According to r²SCAN, LaFeC2 (P41) has a largest spin moment within a sphere of 1.73 μB, a mean spin splitting in the top 1 eV of filled states of 0.181 eV, a mean spin splitting in the bottom 1 eV of empty states of 0.22 eV and a best other order less best altermagnet of 6.1 meV per magnetic atom. According to r2SCAN+U+rVV10, Fe₂(TeO₃)Cl₂ (P2₁/m, No. 11) has a largest spin moment within a sphere of 3.41 μB and a best other order less best altermagnet of -11 meV per magnetic atom. At the r2SCAN+U level, Sr₅Mn₅O₁₃ (P4/m, No. 83) shows a largest spin moment within a sphere of 3.20 μB. At the r²SCAN level, VIrP (Pnma, No. 62) shows a largest spin moment within a sphere of 1.71 μB and a best other order less best altermagnet of -115 meV per magnetic atom.